Calculated properties

* a-SiO$_{2}$ (4.1 OH/nm²), O atom (in C2H7O3Si; bonded to C and Si; accepting an H bond from O) of the adsorbed product of the step O-Si(OMe)3* + H2O → O-Si(OH)(OMe)2* + MeOH (earlier: Si(OMe)4 binds at O-H and loses OMe as MeOH), adsorbed at an areal density of 0.69/nm²: PBEsol ΔSCF on r2SCAN+rVV10 geometries (remark: its lab check passed, but had no case like this; one small patch, and a learned potential made the glass; the surface is metastable, as it has a lower form; the product may have lower forms) core-level O 1s binding energy (from the vacuum level of the adsorbate-free surface, calibrated to one measured line) 538.43 eV, core-level O 1s binding-energy shift (relative to the substrate's own line) 0.27 eV
* hydroxylated m-HfO$_{2}$(-111) with terminal and bridging OH coverages of 2.3 and 2.3 nm⁻², surface O atom (bonded to H and Hf, and to Ti of the adsorbate; accepting an H bond from O; 0.1 Å above the adsorbate-free surface's top heavy atom) beside intact adsorbed Ti(OiPr)4, adsorbed at an areal density of 0.57/nm²: r2SCAN ΔSCF on r2SCAN+rVV10 geometries (remark: its lab check passed, but had no case like this) core-level O 1s binding energy (from the vacuum level of the adsorbate-free surface, calibrated to one measured line) 536.57 eV, core-level O 1s binding-energy shift (relative to the substrate's own line) 1.36 eV, initial-state part of the O 1s shift (relative to the substrate's own line) 0.41 eV, final-state (screening) part of the O 1s shift (relative to the substrate's own line) 0.95 eV
* (010) β-Ga$_{2}$O$_{3}$ hydroxylated to 5.8 bridging and 5.8 terminal OH/nm², O atom (in C2H6GaO; bonded to H and Ga, and to Ga of the surface; accepting an H bond from O) of the adsorbed product of the step O-GaEt2* + H2O → O-GaEt(OH)* + C2H6 (earlier: GaEt3 binds at O-H and loses Et as C2H6), adsorbed at an areal density of 0.73/nm²: r2SCAN ΔSCF on r2SCAN+rVV10 geometries (remark: its lab check passed, but had no case like this; the product may have lower forms) core-level O 1s binding energy (from the vacuum level of the adsorbate-free surface, calibrated to one measured line) 537.25 eV, core-level O 1s binding-energy shift (relative to the substrate's own line) 1.51 eV, initial-state part of the O 1s shift (relative to the substrate's own line) 0.62 eV, final-state (screening) part of the O 1s shift (relative to the substrate's own line) 0.89 eV
* bare α-Al$_{2}$O$_{3}$ (0001) substrate, surface O atom (bonded to 2 Al, and to Si of the adsorbate; 0.3 Å above the adsorbate-free surface's top heavy atom) beside intact adsorbed SiH2(NMe2)2, adsorbed at an areal density of 0.73/nm²: HSE06 ΔSCF on r2SCAN+rVV10 geometries (remark: its lab check passed, but had no case like this; partly dissociated, with a bond stretched by over 18%; a bond of the surface opens) core-level O 1s binding energy (from the vacuum level of the adsorbate-free surface, calibrated to one measured line) 536.69 eV, core-level O 1s binding-energy shift (relative to the substrate's own line) 1.45 eV